At the scalar-relativistic ωB97M-V level, a single gas-phase pair of neutral Cu and Nb atoms (lowest potential curve found, separated-atom asymptote set to zero) (remark: not checked against measurements) shows an interaction energy (0.7 Å apart) of 554.4 eV, an interaction energy (0.8 Å apart) of 315.4 eV, an interaction energy (0.9 Å apart) of 188.1 eV, an interaction energy (1 Å apart) of 115.6 eV, an interaction energy (1.1 Å apart) of 71.92 eV and an interaction energy (1.2 Å apart) of 44.79 eV.
At the scalar-relativistic r2SCAN level, an isolated pair of neutral Ca and V atoms (lowest electronic state found, relative to the separate atoms) (remark: not checked against measurements) shows an interaction energy (0.5 Å apart) of 917.7 eV, an interaction energy (0.6 Å apart) of 536.6 eV and an interaction energy (0.7 Å apart) of 306.3 eV.
According to scalar-relativistic CCSD(T), an isolated pair of neutral Co atoms (lowest electronic state found, relative to the separate atoms) (remark: not checked against measurements) has an interaction energy (0.6 Å apart) of 589.2 eV, an interaction energy (0.7 Å apart) of 322.7 eV, an interaction energy (0.8 Å apart) of 185.8 eV, an interaction energy (0.9 Å apart) of 109.1 eV, an interaction energy (1 Å apart) of 64.55 eV and an interaction energy (1.1 Å apart) of 38.01 eV.
According to scalar-relativistic Hartree-Fock, a single gas-phase pair of neutral Al and Fe atoms (lowest potential curve found, separated-atom asymptote set to zero) (remark: not checked against measurements) has an interaction energy (0.15 Å apart) of 11434.3 eV, an interaction energy (0.2 Å apart) of 6533.3 eV, an interaction energy (0.25 Å apart) of 4161.6 eV, an interaction energy (0.3 Å apart) of 2767.3 eV, an interaction energy (0.35 Å apart) of 1863.5 eV and an interaction energy (0.4 Å apart) of 1296.1 eV.
At the scalar-relativistic ωB97M-V level, a single gas-phase pair of neutral Na and Mn atoms (lowest potential curve found, separated-atom asymptote set to zero) (remark: not checked against measurements) shows an interaction energy (0.15 Å apart) of 9541.0 eV, an interaction energy (0.2 Å apart) of 5431.3 eV, an interaction energy (0.25 Å apart) of 3406.8 eV, an interaction energy (0.3 Å apart) of 2306.9 eV, an interaction energy (0.35 Å apart) of 1598.0 eV and an interaction energy (0.4 Å apart) of 1102.4 eV.
At the scalar-relativistic PBE0 level, a single gas-phase pair of neutral B and Tl atoms (lowest potential curve found, separated-atom asymptote set to zero) (remark: not checked against measurements; lacks spin-orbit coupling, which matters here) shows an interaction energy (0.8 Å apart) of 137.2 eV, an interaction energy (0.9 Å apart) of 84.80 eV, an interaction energy (1 Å apart) of 53.67 eV, an interaction energy (1.1 Å apart) of 34.44 eV, an interaction energy (1.2 Å apart) of 22.11 eV and an interaction energy (1.3 Å apart) of 13.99 eV.
At the scalar-relativistic Hartree-Fock level, a single gas-phase pair of neutral Mn and Ge atoms (lowest potential curve found, separated-atom asymptote set to zero) (remark: not checked against measurements) shows an interaction energy (1.2 Å apart) of 45.27 eV, an interaction energy (1.3 Å apart) of 30.09 eV, an interaction energy (1.4 Å apart) of 20.49 eV, an interaction energy (1.5 Å apart) of 14.21 eV, an interaction energy (1.6 Å apart) of 9.796 eV and an interaction energy (1.8 Å apart) of 4.126 eV.
At the scalar-relativistic Hartree-Fock level, a single gas-phase pair of neutral Ga and Os atoms (lowest potential curve found, separated-atom asymptote set to zero) (remark: not checked against measurements) shows an interaction energy (0.8 Å apart) of 466.2 eV and an interaction energy (0.9 Å apart) of 283.1 eV.
According to scalar-relativistic ωB97M-V, an isolated pair of neutral Sr and Sb atoms (lowest electronic state found, relative to the separate atoms) (remark: not checked against measurements) has an interaction energy (0.3 Å apart) of 11333.8 eV, an interaction energy (0.35 Å apart) of 7777.6 eV, an interaction energy (0.4 Å apart) of 5383.3 eV, an interaction energy (0.45 Å apart) of 3821.5 eV, an interaction energy (0.5 Å apart) of 2810.5 eV and an interaction energy (0.6 Å apart) of 1631.4 eV.
According to scalar-relativistic r2SCAN, a single gas-phase pair of neutral Ne and Rb atoms (lowest potential curve found, separated-atom asymptote set to zero) (remark: not checked against measurements) has an interaction energy (1.1 Å apart) of 46.51 eV, an interaction energy (1.2 Å apart) of 32.87 eV, an interaction energy (1.3 Å apart) of 23.40 eV, an interaction energy (1.4 Å apart) of 16.56 eV, an interaction energy (1.5 Å apart) of 11.59 eV and an interaction energy (1.6 Å apart) of 8.034 eV.
At the scalar-relativistic MP2 level, an isolated pair of neutral Ca and Cs atoms (lowest electronic state found, relative to the separate atoms) (remark: not checked against measurements) shows an interaction energy (0.9 Å apart) of 284.5 eV, an interaction energy (1 Å apart) of 198.5 eV, an interaction energy (1.1 Å apart) of 137.9 eV, an interaction energy (1.2 Å apart) of 97.02 eV, an interaction energy (1.3 Å apart) of 70.16 eV and an interaction energy (1.4 Å apart) of 51.47 eV.
At the scalar-relativistic LDA level, a single gas-phase pair of neutral V and Co atoms (lowest potential curve found, separated-atom asymptote set to zero) (remark: not checked against measurements) shows an interaction energy (0.5 Å apart) of 1069.7 eV, an interaction energy (0.6 Å apart) of 535.3 eV, an interaction energy (0.7 Å apart) of 284.5 eV, an interaction energy (0.8 Å apart) of 159.4 eV, an interaction energy (0.9 Å apart) of 90.72 eV and an interaction energy (1 Å apart) of 50.31 eV.
At the scalar-relativistic MP2 level, an isolated pair of neutral N and Kr atoms (lowest electronic state found, relative to the separate atoms) (remark: not checked against measurements) shows an interaction energy (1.6 Å apart) of 4.214 eV, an interaction energy (1.8 Å apart) of 3.154 eV, an interaction energy (2 Å apart) of 2.259 eV, an interaction energy (2.2 Å apart) of 1.209 eV, an interaction energy (2.4 Å apart) of 0.614 eV and an interaction energy (2.6 Å apart) of 0.294 eV.
According to scalar-relativistic CCSD(T), an isolated pair of neutral Rb and Ir atoms (lowest electronic state found, relative to the separate atoms) (remark: not checked against measurements; lacks spin-orbit coupling, which matters here) has an interaction energy (1.8 Å apart) of 4.063 eV, an interaction energy (2 Å apart) of 0.976 eV, an interaction energy (2.2 Å apart) of -0.415 eV and an interaction energy (2.4 Å apart) of -1.178 eV.
According to scalar-relativistic ωB97M-V, a single gas-phase pair of neutral Cu and As atoms (lowest potential curve found, separated-atom asymptote set to zero) (remark: not checked against measurements) has an interaction energy (0.25 Å apart) of 9796.7 eV, an interaction energy (0.3 Å apart) of 6449.6 eV, an interaction energy (0.35 Å apart) of 4292.8 eV, an interaction energy (0.4 Å apart) of 2914.6 eV, an interaction energy (0.45 Å apart) of 2059.0 eV and an interaction energy (0.5 Å apart) of 1504.6 eV.
According to scalar-relativistic ωB97M-V, a single gas-phase pair of neutral Cs and Au atoms (lowest potential curve found, separated-atom asymptote set to zero) (remark: not checked against measurements) has an interaction energy (0.4 Å apart) of 9107.1 eV, an interaction energy (0.45 Å apart) of 6376.1 eV, an interaction energy (0.5 Å apart) of 4621.9 eV, an interaction energy (0.6 Å apart) of 2584.7 eV, an interaction energy (0.7 Å apart) of 1497.9 eV and an interaction energy (0.8 Å apart) of 907.9 eV.